Simulation summary

unsupported c-HfO₂(111) film (P-43m, 5 cation layers), H₂O uptake: 4 per 44 Å² per face by one-shot HSE06 on r2SCAN+rVV10 orbitals and geometries (remark: not checked against measurements; the film left that phase as it relaxed, and what it became depends on the search; some molecules are loosely bound and turn easily; sensitive to the arrangement of H; the k-mesh can miss a band edge) → ionisation potential referenced to the higher of the two faces' vacuum levels 6.89 eV, lower of the two faces' vacuum levels minus the valence band edge energy 6.31 eV, electron affinity of the surface with the higher vacuum level 1.38 eV, lower-vacuum-level-side electron affinity 0.81 eV, computed VBM–CBM gap (counting any surface states) 5.5 eV
substrate-free ZrO₂ film 5 cation layers thick, cut parallel to the (100) plane of the non-polar Pbcn crystal, indexing cell: 5.0 × 5.6 × 5.2 Å, adsorbates: none by one-shot HSE06 on r2SCAN+rVV10 orbitals and geometries (remark: not checked against measurements; the Pbcn crystal isn't quite a minimum; it may have no barrier to the lower form; only metastable; the k-mesh can miss a band edge) → IP (average of both sides) 8.05 eV, mean of the top- and bottom-surface EAs 2.88 eV, computed VBM–CBM gap (counting any surface states) 5.2 eV
unsupported 8-cation-layer (011) slab cleaved from ferroelectric o-Hf₀.₅Zr₀.₅O₂ (Pca21), polar axis along c, alternating Hf/Zr layers, 1 OH⁻ added to the positive face and 1 H⁺ to the negative face per 1×2 cell (75 Å²) by one-shot HSE06 on r2SCAN+rVV10 orbitals and geometries (remark: not checked against measurements; sensitive to the arrangement of H; the k-mesh can miss a band edge) → ionisation potential at the positive polar surface 6.74 eV, ionization energy of the negative polar surface 7.37 eV, E_vac − E_CBM at the positive polar face 1.98 eV, electron affinity E_vac − E_C on the side with negative bound polarization charge 2.62 eV, computed VBM–CBM gap (counting any surface states) 4.8 eV